DFT results

an N vacancy near the interface of SiO2 on the polar faces of Al0.25Ga0.75N, 3.2 Å into the Al0.25Ga0.75N from interface 2, the N face, (000-1), of Al0.25Ga0.75N against SiO2, at a site bonded to 2 Al + 2 Ga by HSE06 hybrid DFT (remark: one site in one model; includes a wider rearrangement of the stack; this method missed its lab check) => defect transition level above the valence band of Al0.25Ga0.75N for charge +3 → +2, without lattice relaxation after the transition 2.33 eV, energy gained by relaxing the defect in charge state +2 from the geometry of charge state +3 1.07 eV, defect transition level above the valence band of Al0.25Ga0.75N for charge +2 → +3, without lattice relaxation after the transition 0.22 eV, energy gained by relaxing the defect in charge state +3 from the geometry of charge state +2 1.04 eV, mass-weighted displacement ΔQ between charge states +3 and +2 3.4 amu^½ Å